Simulation summary

cubic Pt (Fm-3m), Br at an interstitial site (Brᵢ), minimum-energy position, CN = 4 (Br–Pt), via dissociation of HBr into dissolved Br and free H₂ / r2SCAN (remark: not checked against measurements; run without spin, though r2SCAN would give the crystal moments; the small cell strains the interstitial, raising its energy) / dissolution energy neglecting zero-point vibrations 7.28 eV / zero-point-corrected energy of solution ΔE_sol 7.30 eV
cubic PtAl₂ (Fm-3m), Co on the Pt site (Co(Pt)), rich limits from the elemental reference phases or the onset of spontaneous vacancy formation, neglecting secondary compound phases / optB86b-vdW on r2SCAN geometries (remark: not checked against measurements) / heat of solution of bulk cobalt at the Pt-rich limit 1.81 eV / heat of solution of bulk cobalt at the Al-rich limit -0.85 eV
tetragonal Ta₄N₅ (I4/m), Sb on the Ta site (Sb(Ta)) / r2SCAN (remark: not checked against measurements) / Sb impurity formation energy, referenced to bulk Sb and bulk Ta 6.74 eV
cubic HfC (Fm-3m), Nb on the Hf site (Nb(Hf)) / PBEsol on r2SCAN geometries (remark: not checked against measurements) / Nb impurity formation energy, referenced to bulk Nb and bulk Hf 0.53 eV
additional Sn atom in organosilicate glass (SiCOH) containing one CH3 group for every three Si, q = +1, midgap Fermi level, mean over the most stable site in each supercell / PBEsol on r2SCAN geometries (remark: not checked against measurements; the glass is a bond-switching model) / heat of solution relative to bulk Sn 2.66 eV / dissolution energy with respect to a free Sn atom -0.91 eV
CoSi2 (Fm-3m), interstitial H, most stable site, H next to 1 Co, H taken from H2 gas / r2SCAN (remark: not checked against measurements) / dissolution energy neglecting zero-point vibrations 0.91 eV / zero-point-corrected energy of solution ΔE_sol 0.98 eV
trigonal Ta₂N (P-31m), Sc on the Ta site (Sc(Ta)) / RPBE on r2SCAN geometries (remark: not checked against measurements) / Sc impurity formation energy, referenced to bulk Sc and bulk Ta -0.77 eV
tetragonal Mo₂N (I4₁/amd), Pt on the N site (Pt(N)) / PBEsol on r2SCAN geometries (remark: not checked against measurements; the host's order may not be its lowest; the perfect host can distort, which makes this less sure) / Pt impurity formation energy, referenced to bulk Pt and N₂ 6.37 eV
TiAl3 (I4/mmm), I trapped at a vacancy of Al, the lowest of the inequivalent Al sites, I next to 4 Ti and 8 Al, including the vacancy's formation, I taken from HI with release of H2, removed Al referred to the pure element / RPBE on rescaled r2SCAN geometries (remark: not checked against measurements) / dissolution energy neglecting zero-point vibrations 2.49 eV / solution energy including r2SCAN zero-point energy 2.51 eV
cubic ZrC (Fm-3m), Au on the C site (Au(C)), rich limits from the elemental reference phases or the onset of spontaneous vacancy formation, neglecting secondary compound phases / optB86b-vdW on r2SCAN geometries (remark: not checked against measurements) / heat of solution of bulk gold at the Zr-rich limit 2.56 eV / heat of solution of bulk gold at the C-rich limit 3.74 eV
interstitial Sb in a-Si:H with 10 at.% H, q = +1, midgap Fermi level, mean over the most stable site in each supercell / r2SCAN+rVV10 on r2SCAN geometries (remark: not checked against measurements; a learned potential made the glass; the glass settled further in some cells) / heat of solution relative to bulk Sb -0.11 eV / dissolution energy with respect to a free Sb atom -2.90 eV
orthorhombic TiSi₂ (Cmcm), Ca on the Ti site (Ca(Ti)) / PBEsol on r2SCAN geometries (remark: not checked against measurements) / Ca impurity formation energy, referenced to bulk Ca and bulk Ti 2.44 eV